Computed values

vacancy-ordered double perovskite Cs2HfBr6, in the unit cell of Cs2HfCl6 by PET-OMat-S (machine-learned potential) -> lowest ω_opt(Γ) (< 0 if imaginary) 33.22 cm^-1
tetragonal ordered KCaP0.5As0.5 (P4mm, No. 99) by DD-r2SCANH -> calculated Eg^dir 3.078 eV
TiNiGe (Pnma), +1.5% biaxial strain in the (001) plane by rev-vdW-DF2 -> E(ε) − E(0) 4.777 meV atom⁻¹, mean in-plane stress σ∥ (positive = tensile) 3.769 GPa
rhombohedral BaRuPb2O6 (R-3, No. 148) by SevenNet-l3i5 (machine-learned potential) (remark: without LO-TO splitting) -> highest phonon wavenumber at q = 0 (without LO–TO splitting) 594 cm^-1
rhombohedral ZrSe2 (R-3m, No. 166), +1.5% biaxial strain parallel to (0001) by BEEF-vdW -> average volume per atom 29.1 Å3/atom
α-Pt2Si by PET-OMAD-S (machine-learned potential) (remark: doubtful; without LO-TO splitting) -> highest phonon wavenumber at q = 0 (without LO–TO splitting) 328 cm^-1
trigonal TiNbSnC (P-3m1, No. 164) by PET-OMat-S (machine-learned potential) -> average volume per atom 15.6 Å3/atom
monoclinic Sr2AuBiO6 (C2/m, No. 12) by optB86b-vdW (remark: doubtful) -> CBM effective mass 0.69 m0
orthorhombic Li2TlCl3 (Immm, No. 71) by LDA -> calculated bandgap energy 3.59 eV
monoclinic CoAsO4 (C2/m, No. 12) by evGW0@PBEsol -> calculated Eg^dir 2.916 eV
orthorhombic AgNCO (Cmcm, No. 63) by RPA@r2SCAN -> E_f 0.46 eV/atom
wurtzite MgSe, +1.5% biaxial strain parallel to (11-20) by GGA-PBEsol (remark: without LO-TO splitting) -> highest phonon wavenumber at q = 0 (without LO–TO splitting) 285 cm^-1